Calculated properties

SevenNet-l3i5 (machine-learned potential) gives Ru₃Ni₂Al₅ (space group P2/m) a VRH shear modulus G of 57.47 GPa, a Young's modulus (Voigt–Reuss–Hill average) of 158.3 GPa and a VRH Poisson's ratio of 0.377.

PET-OMAD-S (machine-learned potential) predicts that YSc2GaC (space group P4/mmm) has a VRH shear modulus G of 75.86 GPa, a Young's modulus (Voigt–Reuss–Hill average) of 177.2 GPa, a C11 of 208.9 GPa, a C12 of 46.43 GPa, a C13 of 19.68 GPa and a C33 of 212.7 GPa.